Q: What does rev-vdW-DF2 give for Pb3SnO4 (Pm, no. 6) ((001) biaxial strain, ε = -2%)?
A: The volume is 18.6 Å³ per atom.

Q: What does DFT (PBEsol) give for ordered Ta0.6Nb0.4N (Amm2, no. 38) ((001) biaxial strain, ε = +0.5%)?
A: The volume is 10.7 Å³ per atom.

Task: estimate the DFT (PBEsol) result for CsKZnSe2 (P-4m2, no. 115).
Answer: electron effective mass 0.29 electron masses

Task: estimate the DFT-LDA result for a two-dimensional crystal of PbSnO2.
Answer: electron affinity 2.49 eV

Task: estimate the DFT (PBE) result for YSi2NbO8 (I-4, no. 82) (remark: doubtful).
Answer: electron effective mass 4.91 electron masses

Q: What does DFT (PBEsol) give for a two-dimensional crystal of CrOBr (lattice parameters set to CrOCl values)?
A: The ionization energy is 5.08 eV.

Q: What does r2SCAN meta-GGA give for a sheet of GaS?
A: The electron effective mass is 0.51 electron masses.

Q: What does DFT (PBEsol) give for ZnPbPSb (Pmm2, no. 25)?
A: The volume is 27.8 Å³ per atom.